Computed values

1. (110)-oriented CdHgS2 surface (No. 122), 6.2-Å-thick slab: HSE06 electron affinity (EA) 4.08 eV
2. (110)-oriented SeTeZn2 surface (No. 122), 6.2-Å-thick slab: r²SCAN+rVV10 electron affinity (EA) 3.61 eV
3. I6InLu (No. 5), 2D slab, 2 ML: SCAN electron affinity (EA) 4.58 eV
4. (11-20)-oriented AuBa2P surface (No. 166), 18.5-Å-thick slab: mBEEF electron affinity (EA) 2.58 eV
5. AsCuO2 (No. 2), 2D slab, 3 ML: r²SCAN+D3(BJ) electron affinity (EA) 2.98 eV
6. (11-20)-oriented AuCsF6 surface (No. 166), 4.0-Å-thick slab: PBEsol electron affinity (EA) 6.15 eV
7. LiBeAs (P63mc), (11-20) surface, 7.7 Å film: EV93 electron affinity (EA) 2.63 eV
8. (110)-oriented O2Ti-II surface (No. 60), 7.0-Å-thick slab: vdW-DF-C09 electron affinity (EA) 4.48 eV; vs lab value: O2Ti (phase not stated): electron affinity = 4.8 eV (single crystal, (110) face, derived from measured work function minus bulk Fermi level depth, UPS and conductivity)
9. (100)-oriented F3Li2Rb surface (No. 139), 3.9-Å-thick slab: r²SCAN+D3(BJ)-ATM electron affinity (EA) 0.59 eV
10. (11-20)-oriented IrRbTe2 surface (No. 166), 10.3-Å-thick slab: HSE06 electron affinity (EA) 2.89 eV
11. PbS2, (010) thin film, ~10 Å thick: PBEsol electron affinity (EA) 3.62 eV
12. (11-20)-oriented CdHgSSe surface (No. 156), 4.2-Å-thick slab: HSE06 electron affinity (EA) 3.63 eV